Simulation summary

Q: What does RPBE//r2SCAN+rVV10 give for the reaction Zr* + F* + HCl(g) → ZrCl* + HF(g) at a top Zr atom (originally bonded to 6 F) on β-ZrF4(-111) (1.80 nm² cell) (remark: not checked against measurements)?
A: The reaction energy of the ligand's uptake is 0.35 eV.

Task: estimate the HSE06-D3(BJ)//r2SCAN+rVV10 result for the reaction AlI* + F* + HI(g) → AlI2* + HF(g) at a top Al atom (originally bonded to 4 F and 2 O) on amorphous AlOF (in a rebuilt form of the surface, 1.39 nm² cell) (remark: not checked against measurements; a state may be metastable; one site of one small amorphous model).
Answer: reaction energy of the ligand's uptake 0.45 eV

Q: What does HSE06-D3(BJ)//r2SCAN+rVV10 give for the reaction Ti(HCOO)* + HCOOH(g) → Ti(HCOO)2* + H* (on O) at a top Ti atom (originally bonded to 5 O) on bare r-TiO$_{2}$(110) (r = rutile) (1.15 nm² slab cell) (remark: not checked against measurements; a state may be metastable; sensitive to the slab's thickness)?
A: The reaction energy of the ligand's uptake is -0.64 eV.

Task: estimate the r2SCAN+rVV10 result for the reaction Hf(dmae)* + F* + Hdmae(g) → Hf(dmae)2* + HF(g) (dmae = 2-dimethylaminoethoxide) at a top Hf atom (originally bonded to already come out onto the surface, 6.3 Å from its site, and has 6 F) on F-terminated m-HfO$_{2}$(-111) (18.3 F nm⁻²) (after surface restructuring, in a cell of 1.31 nm²) (remark: not checked against measurements; includes a rearrangement of the surface; the last uptake includes an O atom's return to its site; the surface has many rebuilt forms, and lower ones may exist; the surface is metastable, as it has a lower form).
Answer: reaction energy of the ligand's uptake -0.86 eV

Q: What does RPBE//r2SCAN+rVV10 give for the reaction InCl3(NH3)* + NH3(g) → InCl3(NH3)2* at a top In atom (originally bonded to 5 O) on adsorbate-free In$_{2}$O$_{3}$(111) (bixbyite) (1.78 nm² slab cell) (remark: not checked against measurements; a state may be metastable)?
A: The reaction energy of the ligand's uptake is -0.60 eV.

Task: estimate the ωB97M-V//r2SCAN+rVV10 result for the reaction La(py)* + pyridine(g) → La(py)2* (py = pyridine) at a top La atom (originally bonded to 9 F) on LaF3(0001) (1.33 nm² cell) (remark: not checked against measurements; a state may be metastable).
Answer: reaction energy of the ligand's uptake 0.02 eV

Task: estimate the HSE06-D3(BJ)//r2SCAN+rVV10 result for the reaction Zn* + F* + NH3(g) → Zn(NH2)* + HF(g) at a top Zn atom (originally bonded to 4 F and 1 O) on (10-10) surface of fluorinated wurtzite-type ZnO, 11.9 F atoms/nm² (1.34 nm² slab cell) (remark: not checked against measurements; the surface is metastable, as it has a lower form).
Answer: reaction energy of the ligand's uptake -0.09 eV

Q: What does r2SCAN+rVV10 give for the reaction Sc* + F* + HCl(g) → ScCl* + HF(g) at a top Sc atom (originally bonded to 6 F) on sixfold-coordinated site on ScF$_{3}$(100) (1.62 nm² slab cell) (remark: not checked against measurements)?
A: The reaction energy of the ligand's uptake is 0.04 eV.

Task: estimate the HSE06-D3(BJ)//r2SCAN+rVV10 result for the reaction Ga* + CH3CN(g) → Ga(CH3CN)* at a top Ga atom (originally bonded to 3 F and 2 O) on fluorinated β-Ga$_{2}$O$_{3}$ (010) surface with an F coverage of 11.6 nm⁻² (1.37 nm² slab cell) (remark: not checked against measurements; the surface is metastable, as it has a lower form).
Answer: reaction energy of the ligand's uptake -1.50 eV

Task: estimate the r2SCAN+rVV10 result for the reaction Zr(NMe2)* + F* + Ga(NMe2)3(g) → Zr(NMe2)2* + GaF(NMe2)2(g) at a top Zr atom (originally bonded to already come out onto the surface, 6.4 Å from its site, and has 6 F) on F-terminated m-ZrO$_{2}$(-111) (18.0 F nm⁻²) (after surface restructuring, in a cell of 1.33 nm²) (remark: not checked against measurements; includes a rearrangement of the surface; the surface has many rebuilt forms, and lower ones may exist; the surface is metastable, as it has a lower form).
Answer: reaction energy of the ligand's uptake 0.21 eV

Task: estimate the HSE06-D3(BJ)//r2SCAN+rVV10 result for the reaction Hf(CH3)* + F* + CH4(g) → Hf(CH3)2* + HF(g) at a top Hf atom (originally bonded to 6 F) on amorphous HfF4 (1.39 nm² cell) (remark: not checked against measurements; one site of one small amorphous model).
Answer: reaction energy of the ligand's uptake 2.25 eV

Task: estimate the ωB97M-V//r2SCAN+rVV10 result for the reaction Sc(HCOO)2* + HCOOH(g) → Sc(HCOO)3* + H* (on O) at a top Sc atom (originally bonded to 5 O) on adsorbate-free Sc$_{2}$O$_{3}$(111) (bixbyite) (1.67 nm² slab cell) (remark: not checked against measurements; a state may be metastable; the last uptake includes an O atom's return to its site).
Answer: reaction energy of the ligand's uptake -1.70 eV

Q: What does RPBE//r2SCAN+rVV10 give for the reaction Y* + HCOOH(g) → Y(HCOO)* + H* (on O) at a top Y atom (originally bonded to 5 O) on adsorbate-free Y$_{2}$O$_{3}$(111) (bixbyite) (1.94 nm² slab cell) (remark: not checked against measurements; a state may be metastable)?
A: The reaction energy of the ligand's uptake is -1.86 eV.

Task: estimate the RPBE//r2SCAN+rVV10 result for the reaction Ag* + SMe2(g) → Ag(SMe2)* at a top Ag atom (originally bonded to 4 Cl) on (100)-oriented AgCl surface (1.81 nm² slab cell) (remark: not checked against measurements; the whole slab distorted, so it may not be the real surface).
Answer: reaction energy of the ligand's uptake -0.06 eV

Task: estimate the HSE06-D3(BJ)//r2SCAN+rVV10 result for the reaction Al(OCH3)2* + CH3OH(g) → Al(OCH3)3* + H* (on O) at a top Al atom (originally bonded to 3 O) on bare amorphous Al2O3 (1.11 nm² cell) (remark: not checked against measurements; one patch of a glass that a learned potential made).
Answer: reaction energy of the ligand's uptake -0.86 eV

Q: What does rev-vdW-DF2//r2SCAN+rVV10 give for the reaction Zn* + Cl* + HCOOH(g) → Zn(HCOO)* + HCl(g) at a top Zn atom (originally bonded to 4 Cl) on δ-ZnCl2(100) (1.82 nm² cell) (remark: not checked against measurements)?
A: The reaction energy of the ligand's uptake is 0.22 eV.